Calculated properties

Ag2CdGeTe2Se2 in Fmm2, orthorhombic by r²SCAN+rVV10 → quadrupole coupling size (Ge) 5.54 MHz, highest NQR line (Ge) 0.917 MHz, field gradient Vzz (Te) 47.9 ×10²¹ V/m², field gradient's asymmetry (Te) 0.62, field gradient Vzz (Se) 28.4 ×10²¹ V/m², field gradient's asymmetry (Se) 0.18
Ca2Ir3CuSi4 in P-4m2, tetragonal by DFT-r2SCAN → quadrupole coupling size (Cu) 20.4 MHz, highest NQR line (Cu) 10.2 MHz